DFT results

crystal & case & theory & remark & result \\
\hline
CoSi$_{2}$(111) (bare, Si-Co-Si termination) & C atom (in CHO; bonded to H and O, and to Co of the surface) of reacted HCOOH (split into OH (on Si) and CHO (on Co and Si)), surface coverage 0.91 nm⁻² & r2SCAN ΔSCF on r2SCAN+rVV10 geometries & not checked against measurements; other products may be lower & C 1s binding energy plus the adsorbate-free surface's work function, minus the 1s binding energy of C bonded to H and 2 O in gas-phase HCOOH -5.57 eV; initial-state part of the C 1s shift (relative to C bonded to H and 2 O in gaseous HCOOH, after adding the adsorbate-free surface's work function) -0.18 eV; final-state (screening) part of the C 1s shift (relative to C bonded to H and 2 O in gaseous HCOOH, after adding the adsorbate-free surface's work function) -5.39 eV \\
amorphous InGaZnO4 with 6.9 OH per nm² & C atom (bonded to 3 H and Si; one of 2 alike) of intact adsorbed SiMe2(NMe2)2, coverage 0.86 per nm² & HSE06 ΔSCF on r2SCAN+rVV10 geometries & not checked against measurements; one small patch, and a learned potential made the glass; the surface is metastable, as it has a lower form; a bond of the surface opens & carbon 1s core-level shift (CLS) vs. the C atom with 3 H and one Si as nearest neighbours in the free SiMe2(NMe2)2 molecule -0.45 eV \\